## IrIn5 [I4/mcm]
DFT (PBEsol) results
density: 9.60 g/cm³
energy above competing phases: 28 meV/atom
states at Fermi level: 0.46 per eV per atom

## Sc3MgC4 [Immm]
r2SCAN meta-GGA results
density: 3.54 g/cm³
energy above competing phases: 32 meV/atom
states at Fermi level: 0.24 per eV per atom